Computed values

Task: estimate the r²SCAN+rVV10 result for rearranged, initially bare β-Ga₂O₃(010) with 7.3 O/nm² each replaced by 2 Cl (1.37 nm² cell) (remark: a rebuilt layer, which a real surface needn't reach; from a provisional projection).
Answer: average Cl–Ga ICOHP of added Cl bonded to 2 Ga -4.41 eV and ICOBI_avg (Cl–Ga) for added Cl with 2 Cl–Ga bonds 0.54